First-principles data

Ga7N4P3 (R3m) / PET-OMAD-S (machine-learned potential) / G_VRH: 56.71 GPa / polycrystalline Young's modulus (Hill): 146.3 GPa / single-crystal elastic constant C11: 188.4 GPa / single-crystal elastic constant C12: 74.25 GPa / single-crystal elastic constant C13: 67.17 GPa / single-crystal elastic constant C33: 257.8 GPa
NiCoB2 (P21/m) / MACE-MPA-0 (machine-learned potential) / G_VRH: 116.2 GPa / polycrystalline Young's modulus (Hill): 302.6 GPa / Poisson's ratio (Hill): 0.301 / longitudinal sound speed in the polycrystalline material: 7.478 km/s / transverse elastic wave velocity in the polycrystal: 3.986 km/s / θD from the mean sound velocity: 665.6 K
FePd (P3m1) / MEAM (force field) / G_VRH: 46.84 GPa / polycrystalline Young's modulus (Hill): 128.9 GPa / single-crystal elastic constant C11: 276.7 GPa / single-crystal elastic constant C12: 165.2 GPa / single-crystal elastic constant C13: 117.8 GPa / single-crystal elastic constant C33: 227.1 GPa
RuIr2Si6 (P-3m1) / MACE-MPA-0 (machine-learned potential) / G_VRH: 13.55 GPa / polycrystalline Young's modulus (Hill): 39.65 GPa / single-crystal elastic constant C11: 221.7 GPa / single-crystal elastic constant C12: 168.4 GPa / single-crystal elastic constant C13: 156.3 GPa / single-crystal elastic constant C33: 220.4 GPa
Ta4VC5 (R-3m) / SevenNet-l3i5 (machine-learned potential) / G_VRH: 159.6 GPa / polycrystalline Young's modulus (Hill): 410.4 GPa / single-crystal elastic constant C11: 529.2 GPa / single-crystal elastic constant C12: 205.8 GPa / single-crystal elastic constant C13: 235.0 GPa / single-crystal elastic constant C33: 465.3 GPa
Zn2Ta2O7 (Fd-3m) / MACE-MPA-0 (machine-learned potential) / G_VRH: 71.62 GPa / polycrystalline Young's modulus (Hill): 183.5 GPa / single-crystal elastic constant C11: 258.7 GPa / single-crystal elastic constant C12: 79.85 GPa / single-crystal elastic constant C44: 61.71 GPa / Poisson's ratio (Hill): 0.281
MoCrN (P4/nmm) / MACE-MPA-0 (machine-learned potential) / G_VRH: 89.70 GPa / polycrystalline Young's modulus (Hill): 242.3 GPa / single-crystal elastic constant C11: 419.5 GPa / single-crystal elastic constant C12: 279.3 GPa / single-crystal elastic constant C13: 170.0 GPa / single-crystal elastic constant C33: 384.4 GPa
In5ScN6 (R3) / SevenNet-l3i5 (machine-learned potential) / G_VRH: 46.30 GPa / polycrystalline Young's modulus (Hill): 123.8 GPa / single-crystal elastic constant C11: 192.7 GPa / single-crystal elastic constant C12: 102.3 GPa / single-crystal elastic constant C13: 87.08 GPa / single-crystal elastic constant C33: 196.3 GPa
ordered Ga0.25Al0.75Sb (Amm2) / DFT (PBEsol) / G_VRH: 29.37 GPa / polycrystalline Young's modulus (Hill): 74.46 GPa / Poisson's ratio (Hill): 0.268 / HV (empirical estimate): 4.434 GPa / longitudinal sound speed in the polycrystalline material: 4.517 km/s
B2NP (R3m) / PET-MAD-S 1.6 (machine-learned potential) / G_VRH: 163.3 GPa / polycrystalline Young's modulus (Hill): 395.3 GPa / single-crystal elastic constant C11: 388.3 GPa / single-crystal elastic constant C12: 134.8 GPa / single-crystal elastic constant C13: 99.87 GPa / single-crystal elastic constant C33: 631.1 GPa
AlCl3 (R-3c) / AM05 / G_VRH: 32.66 GPa / polycrystalline Young's modulus (Hill): 75.28 GPa / single-crystal elastic constant C11: 67.08 GPa / single-crystal elastic constant C12: 4.04 GPa / single-crystal elastic constant C13: 24.55 GPa
ordered Ga0.125Al0.875P (R3m) / PET-MAD-S 1.6+D3(BJ) (machine-learned potential) / G_VRH: 48.37 GPa / polycrystalline Young's modulus (Hill): 121.4 GPa / single-crystal elastic constant C11: 156.8 GPa / single-crystal elastic constant C12: 50.46 GPa / single-crystal elastic constant C13: 40.09 GPa / single-crystal elastic constant C33: 167.1 GPa